We ran r2SCAN on an O atom (bonded to 2 In and 1 Ga; 3.52 Å from the defect) at interstitial H (charge +1; as a hydroxyl; nearest metals Zn at 2.6 Å, Ga at 2.6 Å, Zn at 2.7 Å, In at 2.8 Å and In at 3.2 Å) in a-InGaZnO$_4$ obtained at a quenching rate of 3 K ps⁻¹ (remark: not checked against measurements; a learned potential made the glass; includes a lasting rearrangement of the glass; without the cell's charged background, about 0.2 eV higher per unit of positive charge; with the core hole its sign may differ) and found that its initial-state O 1s binding energy relative to the average for oxygen in the defect-free film is 0.01 eV and its initial-state ΔBE(O 1s) vs. the same atom without the defect is -0.03 eV.